When a Zn atom (bonded to 4 O; 3.63 Å from the defect) at an O vacancy (charge +2; the missing O was bonded to 2 Ga and 1 Zn; nearest metals Zn at 2.8 Å, Ga at 3.0 Å, Ga at 3.1 Å, Ga at 3.1 Å and Zn at 3.1 Å) in amorphous InGaZnO4 of low density (5.24 g/cm³) is calculated with DFT (r2SCAN) (remark: not checked against measurements; a learned potential made the glass; includes a lasting rearrangement of the glass; without the cell's charged background, about 0.2 eV higher per unit of positive charge; with the core hole its sign may differ), the initial-state Zn 1s core-level binding energy shift relative to the Zn average in the defect-free film is 0.37 eV and the ΔE_B(Zn 1s, initial state) with respect to the same site in the defect-free cell is 0.17 eV.
When HCl adsorbed on α-cristobalite SiO2(101) with 4.9 Cl per nm² (coverage 0.61 per nm², intact) is calculated with r²SCAN+rVV10 (remark: not checked against measurements), the adsorbate binding energy E_b (more negative = stronger binding) is -0.19 eV.
When perovskite SrTiO3 with 1 La for Sr and 1 Al for Ti in 4 formula units (lowest arrangement found, (110) film at 0% biaxial strain, space group P1, pseudocubic axes a ≤ b, single domain at 0 K and fixed strain) is calculated with DFT (LDA) (remark: the same calculation in r2SCAN+rVV10 missed its lab check; for one orientation of the dopants; seems to include a switch that may be irreversible; the cell is polar, so this may be a frozen ferroelectric's response; r2SCAN+rVV10 missed a lab check of how strain shifts anatase's soft mode; omits the quantum motion that keeps real SrTiO3 non-polar), the induced out-of-plane polarisation at a field of 1 MV/cm, in the softer sense is 12.76 μC/cm² and the energy-storage density W at 1 MV/cm normal to the film in the softer sense is 4.82 J/cm³.
When an interstitial B atom in alpha-OSn is calculated with DD-RSH-CAM, the shortest B–O bond length, q = +1 is 1.35 Å.
We ran r²SCAN on HSE06 geometries on a complex of C replacing O and F replacing O in monoclinic HfO₂ (charge +2, spin 1/2, on the O site with 3 Hf at a mean 2.08 Å and the O site with 3 Hf at a mean 2.08 Å, about C1 symmetry, nucleus: O with 4 Hf at 2.12 to 2.25 Å, 3.19 Å from the atom with the most spin) and found that its oxygen-17 quadrupole coupling constant (QCC) is -0.88 MHz and its ∫(ρ↑ − ρ↓) dV over the atom's Voronoi cell is 0.018 electrons.
When the bcc Mo(110) / one sheet of 2H-MoS2 / bcc Mo(110) junction (listed bottom to top, matched 6:5:6 in surface cells, largest strain 1.5%, twist angles 19° then 19° between close-packed rows of neighbouring layers, using the sheet's zigzag rows) is calculated with r²SCAN+rVV10 (remark: an idealized interface), the interlayer spacing (between the 2H-MoS2 and the upper Mo) is 2.20 Å, the shortest S-Mo distance (between the 2H-MoS2 and the upper Mo) is 2.41 Å and the shortest Mo-Mo distance (between the 2H-MoS2 and the upper Mo) is 3.67 Å.
When the aqueous reaction Si(CH3)2(OCH3)(CH2OC(O)(C(CH3)(=CH2))) + H2O → Si(OH)(CH3)2(CH2OC(O)(C(CH3)(=CH2))) + CH3OH (undissociated molecules at 1 mol/L in pure water, no explicit solvent) is calculated with ωB97M-V/SMD//B3LYP-D4 (remark: checked against only a few measurements), the Δ_rG(25 °C) is -11.1 kJ mol⁻¹ and the change in electronic energy on reaction is -2.1 kJ mol⁻¹.
When the silicon nitride wet-etch step in which water, aided by H₂SO₄, cleaves the Si-N bond of the model cluster SiF₃-NHSiH₃ in aqueous solution (microsolvated by 3 additional H2O, c(preassociated etchant) = 1 mol/L, associative path) is calculated with r²SCAN-D4/SMD//B3LYP-D4 (remark: this method missed its lab check), the Int3 adduct free energy vs. free reactants (25 °C) is -32.3 kJ mol⁻¹, the ΔG(separated reactants → adduct Int4) at 25 °C is -16.2 kJ mol⁻¹, the Gibbs energy of the fifth transition state relative to the separated reactants (Si-O breaks and H transfer, 25 °C) is 6.4 kJ/mol, the G_rel of the 5th intermediate (adduct, T = 25 °C, referenced to separated reactants) is -18.1 kJ mol⁻¹ and the free energy of the product complex with respect to the isolated reactants at 25 °C is -38.2 kJ mol⁻¹.
When an O dangling bond (backed by one Al) with F in place of the O (charge 0; 0.8 Å into the amorphous Al2O3 from the interface; nearest its centre are F at 0.0 Å, Al at 1.7 Å and H at 2.5 Å) in a stack of a-Al₂O₃ on monolayer MoS₂ is calculated with PBEsol on HSE06+D3(BJ) geometries (remark: atoms' shifts narrowly missed their lab check; one small model of the interface), the initial-state shift in the 1s binding energy of one oxygen atom caused by the defect centered 3.0 Å away is 0.43 eV, the defect-induced S 2p BE shift without final-state effects (mean of 2 atoms 3.1 Å from the defect center) is -0.02 eV, the initial-state shift in the 2p binding energy of one aluminum atom caused by the defect centered 3.4 Å away is 0.00 eV, the initial-state shift in the 2p binding energy of one aluminum atom caused by the defect centered 3.7 Å away is 0.00 eV, the initial-state shift in the 2p binding energy of one aluminum atom caused by the defect centered 3.8 Å away is 0.06 eV and the initial-state shift in the 1s binding energy of one oxygen atom caused by the defect centered 4.0 Å away is 0.03 eV.
We ran ωB97M-V//ωB97X-D3(BJ) on removal of one neutral iodine atom from gaseous TaO₂I⁻ to leave TaO₂⁻ (remark: not checked against measurements) and found that its 0 K dissociation energy is 3.68 eV.
When a full inhibitor layer of pinacolborane (bound by HBpin → BC6H12O2* + ½ H2) on bare W(110) (1.48 nm² cell, 2.7 molecules per nm²) is calculated with RPBE//r²SCAN+rVV10 (remark: r2SCAN+rVV10 missed its lab check on layers' densities and losses; this form may be reached only by further steps), the reaction energy per molecule, averaged over the layer is 0.43 eV and the re-adsorption reaction energy of the least strongly bound molecule is 1.06 eV.
We ran rev-vdW-DF2//r²SCAN+rVV10 on the reaction [C4H9N]H* + HfCp(NMe2)3 → [C4H9N]Hf(C5H5)(NMe2)2* + HNMe2 (HfCp(NMe2)3 = (cyclopentadienyl)tris(dimethylamido)hafnium) at a full inhibitor layer of butylamine (bound by BuNH2 → C4H10N* + ½ H2; 2.5 per nm²) on bare ruthenium(0001) (1.57 nm² supercell) (remark: not checked against measurements) and found that its reaction energy to the adsorbed products, relative to the separated reactants is 0.04 eV.